r2SCAN predicts that Pd₂AgAu₈ (C2/m, No. 12) has a shear modulus G of 30.0 GPa, an elastic modulus (E) of 84.6 GPa, a Poisson's ratio ν of 0.41, a calculated density of 16.9 g/cm3, a bulk modulus (K) of 154 GPa and an elastic anisotropy index Aᵁ of 0.89.
r²SCAN+rVV10 gives Rb3Bi2NpSe6 (C2/m) a shortest Np–Se bond length of 2.96 angstrom, a shortest Bi–Se bond length of 2.97 angstrom and a shortest Rb–Se bond length of 3.41 angstrom.
r2SCAN gives Sr₂Pt₃Ga₄Sn (P4̄m2, No. 115) a Sn 5s orbital occupancy per atom of 1.3, a band center ε_5s − EF of occupied Sn states of -7.84 eV, a Sn 5p orbital occupancy per atom of 2.8 and a band center ε_5p − EF of occupied Sn states of -3.73 eV.
r2SCAN predicts that LaMgPt₄Al₂ (R3̄m, No. 166) has a spectral width of the indefinite-permittivity range of 0.00 eV and an absorptive part ε2 of the interband dielectric function averaged from 800 to 2500 nm of 47.
r2SCAN gives LiBa₂B₅O₁₀ (P2₁/m, No. 11) an EFG tensor eigenvalue Vzz for Li of -0.111 ×10²¹ V/m², a η of the EFG at Li of 0.03, a modulus of the lithium nuclear quadrupole coupling e²Qq/h of 0.107 MHz, a highest nuclear quadrupole resonance frequency of lithium of 0.054 MHz, an EFG tensor eigenvalue Vzz for Ba of -7.79 ×10²¹ V/m² and a η of the EFG at Ba of 0.89.
r²SCAN+rVV10 predicts that CeNiBi₂ (P4/nmm, No. 129) has a net magnetization of 0.00 μB/atom.
r²SCAN+rVV10 gives Ta₂MoTe₆ (C2/m, No. 12) a 400–700 nm absorption cross section per volume of a sphere in water in the small-particle limit of 8.9 μm²/μm³ and a 700–1350 nm absorption cross section per volume of a sphere in water in the small-particle limit of 5.3 μm²/μm³.
r2SCAN predicts that Ba2CuWO6 (I4/mmm) has a modulus of the copper nuclear quadrupole coupling e²Qq/h of 84.0 MHz, a highest nuclear quadrupole resonance frequency of copper of 42.0 MHz, an EFG tensor eigenvalue Vzz for W of -16.8 ×10²¹ V/m² and a η of the EFG at W of 0.03.
r2SCAN predicts that Mn₄CrS₈ (R3̄m, No. 166) (remark: metallic, and in good metals electrons carry most of the heat) has a B/G of 1.56, a compressional wave velocity of 5.50 km/s, a transverse sound velocity of 3.24 km/s, an average sound velocity of 3.59 km/s, a Debye temperature of 405 K and a κph,min of 0.96 W/m·K.
r2SCAN predicts that CaMgCuAl (C2/m, No. 12) has an EFG tensor eigenvalue Vzz for Al of 1.68 ×10²¹ V/m², a η of the EFG at Al of 0.93, a modulus of the aluminum nuclear quadrupole coupling e²Qq/h of 5.94 MHz and a highest nuclear quadrupole resonance frequency of aluminum of 1.59 MHz.
r²SCAN+U shifted to the HSE06 gap predicts that Ba₃Mn₂ZrO₉ (P6₃/mmc, No. 194) has a RI at 589 nm (polarization ⊥ c) of 2.26 and a refractive index at 589 nm for light polarized along c of 2.34.
r²SCAN+rVV10 predicts that Ba₄US₆ (R3̄c, No. 167) has a heat of formation of -2.31 eV atom⁻¹.